Within r²SCAN, Mo2WMn6Si3 [C2/m] is found to have an atomic volume of 11.9 Å³/atom.
Within GGA-PBEsol, a (100)-oriented Ti3Ga surface [Pmmn, #59] (4.6 Å film) is found to have a surface formation energy of 2.04 J/m².
Within PBEsol+D3(BJ), a neutral K vacancy (6-fold site) in K2SnSeTe [P-1] (30-atom cell, from the pure elements) (remark: doubtful: it includes the strain energy of another functional's geometry) is found to have a formation energy E_f of 2.57 eV.
Within GGA-PBEsol, a neutral vacant zinc site in Sr3ZnN [Pm-3m, #221] (35-atom cell, from the pure elements) is found to have a formation energy E_f of 0.35 eV.
Within r²SCAN, a (010)-oriented V3W2Mo3 surface [Immm, #71] (10.9 Å film) is found to have a mean nearest-neighbor separation of 2.626 Å, a slab thickness between the outermost nuclei of 8.714 Å and a shortest interatomic distance of 2.576 Å.
Within HSE03, the (010) surface of Cd3Hg2S2Te3 [Cm] (8.8 Å film) is found to have an ionisation energy of 5.81 eV.
A free-standing 2D crystal of Ge3S2I2 [C2/m, #12] (1 layer) was studied in GAM (remark: doubtful), where its hole conductivity effective mass (directional harmonic mean) equals 0.167 m_e.
Within HSE, SrMgZn [P-6m2] is found to have a DOS within ~0.4 eV of EF of 0.637 states/eV per atom.